DFT results

Cl substituting for Al at the coincidence interface of IrAl(110) with Ta-terminated WC-type TaN(0001) (on the most strongly compressed Al site, 1.14 nm²/solute, 9:16 matched surface cells, rotated 5.9°, TaN strained by -0.4%/-4.2%) was studied in DFT-r2SCAN (remark: not checked against measurements; an idealized interface, with no sites tried inside the TaN), where its bulk-to-segregation-site energy difference for the solute, substitutional in bulk IrAl as reference (negative = exothermic segregation) equals 0.69 eV.
Ni→Al substitution (Ni in place of Al) at the Σ3 (112)[1-10] symmetric tilt GB in CsCl-structure IrAl (one solute per 0.88 nm² of boundary area) was studied in DFT-r2SCAN (remark: not checked against measurements), where its lowest segregation energy, referenced to a substitutional site in bulk IrAl (negative values favour segregation) equals -0.37 eV.